Computed values

Within r2SCAN+rVV10, a surface Al atom (bonded to 3 N, and to O of the adsorbate; 1.9 Å below the adsorbate-free surface's top heavy atom) beside reacted CO2 (turned into CH2NO2 (with NH2 from the slab, on Al)) on (0001) face of AlN with three quarters of its outermost aluminum atoms bound to NH2 and the remainder to NH3 (coverage 1.00 per nm²) (remark: the slab has an unscreened polarization field; other products may be lower) is found to have an Al–N bond length of 1.88 Å and an Al(surface)-O(adsorbate) bond distance of 1.77 Å.